{"compound": "the aqueous half-reaction [MoO2Cl2(H2O)2] + e⁻ ⇌ [MoOCl2(OH)2(H2O)]⁻", "method": "r²SCAN-D4/SMD//B3LYP-D4 with no outer waters and a literature proton hydration energy", "remark": "the same calculation in ωB97M-V/SMD missed its lab check; the method's mean absolute error on like measurements is 0.26 V", "E° vs SHE [V]": 0.08}
{"compound": "gaseous PtF", "system": "name: platinum monofluoride", "method": "ωB97M-V//ωB97X-D3(BJ)", "remark": "not checked against measurements; unsure, as CCSD(T) disagrees; includes a large, rough spin-orbit shift", "negative-ion vertical detachment energy [eV]": 1.99}
{"compound": "OH-terminated amorphous Al₂O₃ (7.2 OH nm⁻²)", "system": "reaction CF3COOH → C2O2F3* + H*, 1.11 nm² cell, gas at 10 Pa", "method": "transition-state theory on optB88-vdW//r²SCAN+rVV10", "remark": "r2SCAN+rVV10 missed its lab check on sticking probabilities; no saddle was found; one patch of a glass that a learned potential made; the product can fall back, so it assumes a further step that takes 1 s; the slab has a lower form", "log10 of the net rate per site in s⁻¹ at 150 °C, ignoring competing reactions": 4.3, "log10 of the net rate per site in s⁻¹ at 250 °C, ignoring competing reactions": 1.3, "log10 of the net rate per site in s⁻¹ at 350 °C, ignoring competing reactions": -1.2, "log10 of the net rate per site in s⁻¹ at 450 °C, ignoring competing reactions": -3.0}
{"compound": "wurtzite CdS", "system": "Cd-site B, with the pure elements as reservoirs", "method": "rev-vdW-DF2 with HSE06 band edges", "remark": "not checked against measurements", "formation energy with the Fermi level at midgap [eV]": 1.19, "thermodynamically stable charge state at EF = E_VBM + Eg/2 [e]": 1}
{"compound": "wurtzite ZnO", "space_group": "P6₃mc", "system": "migration of the Cu_{Zn}–V_{Zn} pair, path: the lowest for long-range travel within one plane, charge -2", "method": "DFT-PBEsol", "remark": "a rival form or path lies close; the supercell may bias an open shell's anisotropy; not checked against measurements", "strain derivative of the migration barrier for biaxial strain in the (001) plane (tensile positive) [meV/%]": 82, "(∂Em/∂ε)_min over orientations, uniaxial stress along [100], tension positive [meV/%]": -24, "largest (most positive) strain coefficient of the migration energy among orientations, under uniaxial tension along [100] [meV/%]": 89}
{"compound": "interstitial hydrogen in amorphous indium gallium oxide (In:Ga = 1:5)", "system": "180-atom sample no. 5", "method": "DFT-HSE06", "remark": "a learned potential made the glass; not checked against measurements; the RPA puts such levels lower in energy", "conduction band minimum minus the (+1/-1) transition level from the lowest formation energy over sites in each charge state (only the hydride included for -1) [eV]": -0.45, "depth of the thermodynamic transition level ε(+1/-1) below the CBM, using the most stable site for each charge [eV]": -0.41}
{"compound": "GeSi₃", "space_group": "P4̄m2", "system": "interstitial Fe, an ordered alloy", "method": "r²SCAN with HSE06 band edges", "remark": "a lower state may be missing; less sure for a partly filled d or f shell; this method missed its lab check", "donor level (1+/0) above Ev [eV]": 0.32, "donor level (1+/0) below Ec [eV]": 0.60}
{"compound": "3-atom rhodium cluster adsorbed on the α-cristobalite SiO₂(101) surface bearing 2.4 trimethylsiloxy and 2.4 OH groups per nm²", "system": "lowest form found, unreacted with the surface", "method": "r²SCAN+rVV10", "remark": "this method missed its lab check; may include a change of the surface itself; an atom lies within the surface; rests on an intact structure that is metastable against reacting with the surface; the flat form isn't level", "formation energy per atom with respect to bulk metal [eV]": 3.17, "per-atom atomisation energy of the adsorbed cluster into gas-phase atoms, leaving the clean slab [eV]": 2.62}
{"compound": "Mg-substituted polar orthorhombic Hf₀.₅Zr₀.₅O₂ with Mg on 3.12% of cation sites and 1.56% of the O sites vacant to compensate it", "system": "(001) film at 0% biaxial strain, one quasi-random Zr16Hf15MgO63 cell", "method": "DFT-r2SCAN", "remark": "not checked against measurements", "lattice constant a [Å]": 5.258, "lattice parameter b [Å]": 5.049, "cell parameter c [Å]": 5.089}
{"compound": "near-interfacial V_O in an amorphous Al₂O₃/InGa₃Zn₂O₈ bilayer, both layers amorphous", "system": "5.1 Å into the amorphous Al2O3 from interface 2, total charge 0, reaction: the O vacancy + H2 → 2 H on its cations", "method": "HISS", "remark": "one path at one site in one model; not checked against measurements", "activation energy of the reverse reaction [eV]": 2.07}
{"compound": "clean (100) surface of TiN", "system": "reaction RuCp2 → C10H9Ru* + H* (by C-H scission, on the surface's metal atoms; RuCp2 = bis(cyclopentadienyl)ruthenium), 1.16 nm² cell", "method": "rev-vdW-DF2//r²SCAN+rVV10", "remark": "r2SCAN+rVV10 missed its lab check on barriers", "transition-state energy relative to the adsorbed state [eV]": 1.44, "apparent barrier (transition state vs. separated reactants) [eV]": 0.84}
{"compound": "silicon nitride wet-etch step in which aqueous H₃O⁺ breaks the Si-N bond of the model cluster Si(NH₂)₃-NHSi(NH₂)₃ by acid hydrolysis", "system": "3 further explicit waters, etchant at 1 mol/L, associative path", "method": "ωB97M-V/SMD//B3LYP-D4", "remark": "this method missed its lab check", "Gibbs free energy change from the separated reactants to the fourth intermediate (an adduct) at 25 °C [kJ mol⁻¹]": -25.6, "Gibbs free energy of the fifth intermediate (adduct) relative to the separated reactants at 25 °C [kJ mol⁻¹]": -65.6, "G(TS6, Si-N breaking) − G(separated reactants) at 25 °C [kJ mol⁻¹]": -38.2, "relative free energy of the product complex (PC) at 25 °C, with the sum of the isolated reactants set to zero [kJ mol⁻¹]": -126.2}
{"compound": "bare Si(100), with buckled dimers (p(2×2))", "method": "r²SCAN+rVV10", "remark": "a thin slab's edges, which may be those of its other face", "VBM vs. vacuum [eV]": -5.32, "absolute CBM position (vacuum level at 0) [eV]": -4.98}
{"compound": "ZnInGaO₄", "space_group": "R3m", "system": "O-site Se, on the 3a site with 1 Ga + 3 Zn neighbours at a mean 1.98 Å", "method": "DFT-r2SCAN", "remark": "a lower state may be missing", "number of unpaired spins in charge state +6": 0.0, "number of unpaired spins in charge state +2": 0.0, "number of unpaired spins in charge state +1": 1, "number of unpaired spins in charge state 0": 0.0, "on-site magnetic moment of Se in the +1 charge state, integrated over the PAW sphere [Bohr magnetons]": 0.34}
{"compound": "Si–O scission (cluster: Si(CH₃)₂(OH)-OSi(OH)₃, model for: low-k OSG, etchant: aq. OH⁻)", "system": "3 further explicit waters, etchant at 1 mol/L, associative path", "method": "ωB97M-V/C-PCM//B3LYP-D4", "remark": "this method missed its lab check", "free energy of the pre-reaction complex with respect to the isolated reactants at 25 °C [kJ mol⁻¹]": -30.4, "ΔG_TS1 relative to the sum of the isolated reactants (Si–O bond making, T = 25 °C) [kJ mol⁻¹]": 39.6, "ΔG(INT) vs. separated reactants (adduct, 25 °C) [kJ mol⁻¹]": 31.4, "ΔG of TS2 vs. separated reactants (Si–O cleavage, 25 °C) [kJ mol⁻¹]": 52.7, "relative free energy of the product complex (PC) at 25 °C, with the sum of the isolated reactants set to zero [kJ mol⁻¹]": -5.6}
{"compound": "charge-compensated W-doped monoclinic Hf₀.₅Zr₀.₅O₂ (P21/c) with W on 12.5% of the metal sites and metal vacancies on 6.25% of the metal sites", "system": "stress-free, one quasi-random Zr14Hf12W4O64 cell", "method": "r²SCAN+rVV10", "remark": "not checked against measurements", "pseudocubic lattice parameter, shortest axis [Å]": 5.103, "intermediate pseudocubic lattice constant [Å]": 5.165, "length of the longest pseudocubic cell edge [Å]": 5.296}